{"compound": "Ga1 Ge1 Mn1", "space_group": "P4/nmm", "system": "(100) biaxial strain, ε = +0.5%", "measured": "unstrained Ga1 Ge1 Mn1 (Cu2Sb type, P4/nmm): saturation moment per atom 0.553 μB", "method": "LDA", "magnetic moment per atom [μB per atom]": 0.76}
{"compound": "Hf2 O8 Ti1 V1", "space_group": "Pm", "method": "PBE", "magnetic moment per atom [μB per atom]": 0.08}
{"compound": "Fe7 Gd2 P4", "space_group": "Pmn21", "method": "PBE+U", "magnetic moment per atom [μB per atom]": 1.32}
{"compound": "nickel tantalate (NiTa2O6)", "space_group": "P-1", "method": "HSE06", "magnetic moment per atom [μB per atom]": 0.22}
{"compound": "Ag1 Ru1", "space_group": "P-6m2", "method": "PBE", "remark": "doubtful", "magnetic moment per atom [μB per atom]": 0.43}
{"compound": "Br1 Cl1 H4 Mn1 O2", "space_group": "Cm", "method": "HSE06", "magnetic moment per atom [μB per atom]": 0.56}
{"compound": "Cu1 Gd1 In1 O4", "space_group": "I4mm", "system": "under an applied pressure of 4 GPa", "method": "PBEsol", "magnetic moment per atom [μB per atom]": 1.00}
{"compound": "Cu1 Rh1", "space_group": "P-6m2", "system": "(0001)-plane biaxial strain: +2%, cell clamped out of plane", "method": "SCAN", "magnetic moment per atom [μB per atom]": 0.25}